Computed values

[r2SCAN] CuLuSe₂ (C2/m): ρ_calc = 7.39 g/cm^3, formation energy with respect to competing phases = 10 meV atom⁻¹, atomisation energy per atom = 4.68 eV per atom; vs observed: CuLuSe2 (trigonal, P-3): density = 7.35 g/cm³ (X-ray)
[LDA] Zn6Sc5N9 (R-3m): ρ_calc = 5.68 g/cm^3, formation energy with respect to competing phases = -4 meV atom⁻¹
[r2SCAN] PdSnTe (P213): ρ_calc = 8.26 g/cm^3, formation energy with respect to competing phases = 30 meV atom⁻¹, atomisation energy per atom = 3.63 eV per atom, N(EF) = 0.25 per eV per atom
[r2SCAN] As₂Be₂Sr (I4/mmm): ρ_calc = 4.58 g/cm^3, formation energy with respect to competing phases = -90 meV atom⁻¹, atomisation energy per atom = 3.77 eV per atom
[r2SCAN+rVV10] Ba₂CeN₂ (P4/nmm): ρ_calc = 5.36 g/cm^3, formation energy with respect to competing phases = 133 meV atom⁻¹, atomisation energy per atom = 4.63 eV per atom
[r2SCAN+rVV10] AgW19Te6Se32 (R3): ρ_calc = 8.35 g/cm^3, formation energy with respect to competing phases = 77 meV atom⁻¹, atomisation energy per atom = 5.00 eV per atom, N(EF) = 0.12 per eV per atom
[r2SCAN+rVV10] TaTe₂ (P6̄2c): ρ_calc = 8.40 g/cm^3, formation energy with respect to competing phases = 42 meV atom⁻¹, atomisation energy per atom = 4.84 eV per atom, N(EF) = 0.46 per eV per atom; vs observed: TaTe2 (C2/m): density = 9.4 g/cm³
[r2SCAN] AlGa₃Li₄N₈Sr₄ (P1): ρ_calc = 4.64 g/cm^3, formation energy with respect to competing phases = 22 meV atom⁻¹, atomisation energy per atom = 4.02 eV per atom
[r2SCAN] Be3N2 (Pn-3m): ρ_calc = 2.75 g/cm^3, atomisation energy per atom = 5.11 eV per atom; vs observed: Be3N2 (Ia-3): density = 2.71 g/cm³ (printed as specific gravity)
[r2SCAN] Al₁₃Cu₂Ge₂Ni₁₂ (P3̄m1): ρ_calc = 6.17 g/cm^3, formation energy with respect to competing phases = 54 meV atom⁻¹, atomisation energy per atom = 4.60 eV per atom, N(EF) = 0.35 per eV per atom
[r2SCAN] GaPt₂Si (P2₁/m): ρ_calc = 13.10 g/cm^3, formation energy with respect to competing phases = -27 meV atom⁻¹, atomisation energy per atom = 5.46 eV per atom, N(EF) = 0.23 per eV per atom
[r2SCAN] Rb3Ti8O8N4 (P21/m): ρ_calc = 4.85 g/cm^3, formation energy with respect to competing phases = 25 meV atom⁻¹, atomisation energy per atom = 6.05 eV per atom, N(EF) = 0.30 per eV per atom
[r2SCAN+rVV10] As₁₆Mg₄MoSn₆Zn₅ (P4̄): ρ_calc = 4.95 g/cm^3, atomisation energy per atom = 3.10 eV per atom
[r2SCAN] BiO₂Tl (C2/c): ρ_calc = 8.43 g/cm^3, formation energy with respect to competing phases = 20 meV atom⁻¹, atomisation energy per atom = 3.56 eV per atom
[r2SCAN] Al₃FeNb₂ (R3̄m): ρ_calc = 5.90 g/cm^3, formation energy with respect to competing phases = -31 meV atom⁻¹, atomisation energy per atom = 5.12 eV per atom, N(EF) = 0.44 per eV per atom
[r2SCAN] YHf2ZrN4 (P21/m): ρ_calc = 9.96 g/cm^3, formation energy with respect to competing phases = 37 meV atom⁻¹, atomisation energy per atom = 7.15 eV per atom, N(EF) = 0.27 per eV per atom